Q: What does r2SCAN meta-GGA give for SrTi2RuSb (space group P4/nmm)?
A: The density is 6.02 g/cm³, the energy above competing phases is 150 meV/atom, the cohesive energy is 4.72 eV/atom and the states at Fermi level is 0.26 per eV per atom.

Q: What does r2SCAN meta-GGA give for trigonal MnV₂ (space group P3̄m1)?
A: The density is 6.78 g/cm³, the energy above competing phases is 70 meV/atom, the cohesive energy is 4.25 eV/atom and the states at Fermi level is 0.88 per eV per atom.

Q: What does r2SCAN meta-GGA give for monoclinic O₇SnTaW (space group P2₁/m)?
A: The density is 7.57 g/cm³, the energy above competing phases is 199 meV/atom, the cohesive energy is 6.15 eV/atom and the states at Fermi level is 0.13 per eV per atom.

Task: estimate the r2SCAN+rVV10 result for trigonal BrFGa₂La₅Ni₂PtSi₃ (space group P3̄m1).
Answer: density 6.56 g/cm³, energy above competing phases 47 meV/atom, cohesive energy 5.30 eV/atom and states at Fermi level 0.59 per eV per atom

Task: estimate the r2SCAN meta-GGA result for chalcopyrite magnesium germanium diphosphide.
Answer: density 2.99 g/cm³, energy above competing phases 5 meV/atom and cohesive energy 3.50 eV/atom
In the lab, MgGeP2 (sphalerite, F-43m) shows a density of 2.92 g/cm³ (298 K, X-ray).

Task: estimate the r2SCAN meta-GGA result for tetragonal Al₄C₄U (space group I4/m).
Answer: density 6.01 g/cm³, cohesive energy 5.84 eV/atom and states at Fermi level 0.00 per eV per atom

Q: What does r2SCAN meta-GGA give for tetragonal Br₂I₂K₂Mg (space group I4/mmm)?
A: The density is 3.43 g/cm³, the energy above competing phases is 26 meV/atom and the cohesive energy is 2.91 eV/atom.

Task: estimate the r2SCAN meta-GGA result for YInO3 (space group Pnma).
Answer: density 6.46 g/cm³, energy above competing phases 44 meV/atom and cohesive energy 5.81 eV/atom

Task: estimate the r2SCAN+rVV10 result for cubic strontium pyrotantalate (space group Fd3̄m).
Answer: density 7.22 g/cm³, energy above competing phases 53 meV/atom and cohesive energy 7.01 eV/atom

Q: What does r2SCAN meta-GGA give for hexagonal PtSc₃ (space group P6₃/mmc)?
A: The density is 6.83 g/cm³, the energy above competing phases is 140 meV/atom, the cohesive energy is 5.09 eV/atom and the states at Fermi level is 0.88 per eV per atom.

Task: estimate the r2SCAN meta-GGA result for KLaMgTeO6 (space group Pc).
Answer: density 5.67 g/cm³, energy above competing phases -6 meV/atom and cohesive energy 4.98 eV/atom

Q: What does DFT (PBEsol) give for Sc2ZrTi2N5 (space group R-3m)?
A: The density is 5.50 g/cm³, the energy above competing phases is 30 meV/atom and the states at Fermi level is 0.28 per eV per atom.

Q: What does r2SCAN+rVV10 give for LaCdAsSe (space group P3m1)?
A: The density is 5.82 g/cm³, the energy above competing phases is 49 meV/atom and the cohesive energy is 4.15 eV/atom.

Q: What does r2SCAN meta-GGA give for TiTa2B6 (space group R-3m)?
A: The density is 9.39 g/cm³, the cohesive energy is 7.26 eV/atom and the states at Fermi level is 0.119 per eV per atom.

Q: What does r2SCAN+rVV10 give for tetragonal Al₃Ga₂Li₂Ru₄ (space group I4/mmm)?
A: The density is 6.96 g/cm³, the energy above competing phases is 25 meV/atom, the cohesive energy is 4.81 eV/atom and the states at Fermi level is 0.59 per eV per atom.

Task: estimate the r2SCAN+rVV10 result for tetragonal AsB₅P₄ (space group I4̄).
Answer: density 3.50 g/cm³, energy above competing phases 6 meV/atom and cohesive energy 5.29 eV/atom

Q: What does DFT-LDA give for trigonal BaK₂O₂ (space group P3̄m1)?
A: The density is 4.19 g/cm³ and the energy above competing phases is 38 meV/atom.

Task: estimate the r2SCAN+rVV10 result for monoclinic ordered AgGaTe₁.₅Se₀.₅ (space group C2).
Answer: density 5.92 g/cm³, energy above competing phases 9 meV/atom and cohesive energy 3.17 eV/atom

Q: What does DFT (PBEsol) give for cubic AlPtSn (space group F4̄3m)?
A: The density is 9.71 g/cm³, the energy above competing phases is 58 meV/atom and the states at Fermi level is 0.36 per eV per atom.

Q: What does HSE06 hybrid DFT give for CsDyTe2 (space group R-3m)?
A: The density is 5.77 g/cm³ and the energy above competing phases is -70 meV/atom.

Task: estimate the r2SCAN+rVV10 result for tetragonal Ag₂GeSe₄Zn (space group I4̄2m).
Answer: density 5.69 g/cm³, energy above competing phases 38 meV/atom and cohesive energy 3.20 eV/atom

Task: estimate the r2SCAN meta-GGA result for orthorhombic Al₂LaN₃ (space group Cmc2₁).
Answer: density 4.93 g/cm³, energy above competing phases 44 meV/atom and cohesive energy 5.81 eV/atom

Q: What does r2SCAN meta-GGA give for orthorhombic BiLa₄NOSn (space group Pmn2₁)?
A: The density is 6.42 g/cm³ and the energy above competing phases is 77 meV/atom.

Q: What does r2SCAN meta-GGA give for K4CuCl5 (space group C2/m)?
A: The density is 2.13 g/cm³ and the cohesive energy is 3.26 eV/atom.

Q: What does r2SCAN meta-GGA give for orthorhombic As₂CsOTi₂ (space group Amm2)?
A: The density is 4.59 g/cm³, the energy above competing phases is 55 meV/atom, the cohesive energy is 4.61 eV/atom and the states at Fermi level is 0.35 per eV per atom.

Q: What does r2SCAN+rVV10 give for tetragonal Ir₂Os (space group P4/mmm)?
A: The density is 22.70 g/cm³, the energy above competing phases is 39 meV/atom, the cohesive energy is 7.89 eV/atom and the states at Fermi level is 0.80 per eV per atom.

Q: What does r2SCAN meta-GGA give for monoclinic Mg₄MnN₆Ta (space group C2)?
A: The density is 5.81 g/cm³, the energy above competing phases is 87 meV/atom, the cohesive energy is 4.88 eV/atom and the states at Fermi level is 0.35 per eV per atom.

Q: What does r2SCAN+rVV10 give for rhombohedral AlN₄RbTi₂ (space group R3̄m)?
A: The density is 4.91 g/cm³ and the cohesive energy is 5.59 eV/atom.

Q: What does r2SCAN meta-GGA give for monoclinic Ca₂O₇SbTa (space group C2/m)?
A: The density is 5.86 g/cm³, the energy above competing phases is 18 meV/atom and the cohesive energy is 5.97 eV/atom.

Task: estimate the r2SCAN meta-GGA result for monoclinic Cl₂La₂O₇Sb₂ (space group C2/m).
Answer: density 5.93 g/cm³ and cohesive energy 5.12 eV/atom

Task: estimate the r2SCAN meta-GGA result for PtIrO4 (space group Cmmm).
Answer: density 11.56 g/cm³, energy above competing phases 29 meV/atom, cohesive energy 4.79 eV/atom and states at Fermi level 0.32 per eV per atom

Task: estimate the r2SCAN meta-GGA result for cubic Pd₁₆Sc₆Si₇ (space group Fm3̄m).
Answer: density 8.00 g/cm³, energy above competing phases 17 meV/atom, cohesive energy 5.12 eV/atom and states at Fermi level 0.55 per eV per atom